| crystal | case | functional | remark | E$_{B}$(C 1s) (adsorbate-free surface E$_{vac}$ = 0, calibrated to one experimental line) [eV] |
|---|---|---|---|---|
| hydroxylated m-HfO$_{2}$($\bar{1}$11) with terminal and bridging OH coverages of 2.3 and 2.3 nm⁻² | C atom (in C4H13N2OSn; bonded to 3 H and N; one of 4 alike) of the adsorbed product of the step O-Sn(NMe2)3* + H2O → O-Sn(NMe2)2(OH)* + HNMe2 (earlier: Sn(NMe2)4 binds at O-H and loses NMe2 as HNMe2), surface concentration Γ = 0.76 nm⁻² | r2SCAN ΔSCF on r2SCAN+rVV10 geometries | its lab check passed, but had no case like this; the product may have lower forms | 290.84 |
| dried a-SiO$_{2}$ with strained, exposed Si atoms and 1.4 free OH groups per nm² | C atom (bonded to H, 2 C and Co; one of 5 alike) of intact adsorbed CoCp(CO)2, surface concentration Γ = 0.69 nm⁻² | r2SCAN ΔSCF on r2SCAN+rVV10 geometries | its lab check passed, but had no case like this; one small patch, and a learned potential made the glass; the surface is metastable, as it has a lower form; at best metastable, as a reacted form is lower | 291.74 |